Computed values

MACE-MPA-0 (machine-learned potential) predicts that stumpflite (PtSb) (remark: without LO-TO splitting) has a highest-frequency Γ mode without LO–TO splitting of 156 1/cm.
PBEsol gives TaNbSb2 (Imm2) a lowest ω_opt(Γ) (< 0 if imaginary) of 103.8 1/cm.